First-principles data

1. MnC18N5H16O4 (P-1), +4.5% uniaxial strain along [001], other dimensions held: r2SCAN+rVV10 (remark: doubtful) harmonic mean of the directional hole effective masses 1.416 m_0
2. O3 Pb1 Si1 (Pmmn), lattice parameters set to PbCO3 values: SCAN harmonic mean of the directional hole effective masses 1.077 m_0, median optical transition energy E_med 7.572 eV
3. Ba3 In2 O6 (I4/mmm), +0.75% strain applied along the [100] axis: optB88-vdW harmonic mean of the directional hole effective masses 1.013 m_0
4. Sn1 Te2 Zn1 (P3m1): HSE06+D3(BJ) (remark: doubtful: the gap is so narrow that the bands may be inverted) harmonic mean of the directional hole effective masses 0.156 m_0